{"formula": "moly disulfide", "case": "atomically thin sheet, fixed TaS2 cell", "xc": "DFT (PBE)", "DOS near EF (about ±0.2 eV) [states/eV per atom]": 0.437}
{"formula": "LiV7O12", "sg": "#12", "xc": "PBE+U", "computed band gap on the k-point mesh, which may exceed the true gap (0 if below 0.1 eV) [eV]": 0.67}